First-principles data

[r²SCAN50] Ga4P3Sb in P-43m: calculated smallest direct gap = 3.083 eV
[PBEsol] CuAl2AsSe2 in I-4m2, tetragonal: lowest optical phonon at the zone centre (negative if imaginary) = 56.96 cm⁻¹
[HSE06] Sc2ZnAl in P4/mmm, +2% biaxial strain in the (110) plane (remark: without LO-TO splitting): top optical phonon = 268 cm⁻¹
[HSE06+D3] SrOBr in C2/m, at 6 GPa (remark: without LO-TO splitting): top optical phonon = 904 cm⁻¹
[LAK] In2Al2NSb3 in P3m1, trigonal (remark: doubtful: it includes the strain energy of another functional's geometry): energy of formation = 0.0 eV per atom
[HSE06] ScPt2Ni in Cmmm, orthorhombic: calculated band gap = 0.0 eV
[LDA] RaHfO3 in Pm-3m (remark: doubtful): hole mass (harmonic mean over directions) = 1.273 m_e
[PBEsol] SrAl2S4 in I422, +1.6% biaxial strain in the (110) plane: volume = 23 Å³ per atom